Simulation summary

1. bare (010) surface of NiSi (space group Pnma, b < a and b < c), surface Ni atom (bonded to 4 Si, and to P of the adsorbate; 0.2 Å above the adsorbate-free surface's top heavy atom) beside intact adsorbed PH3, coverage 0.89 per nm²: RPBE ΔSCF on r2SCAN+rVV10 geometries (remark: its lab check passed, but had no case like this; the thin slab distorts; the surface is metastable, as it has a lower form; at best metastable, as a reacted form is lower) core-level Ni 2p3/2 binding-energy shift (relative to the substrate's own line) -0.38 eV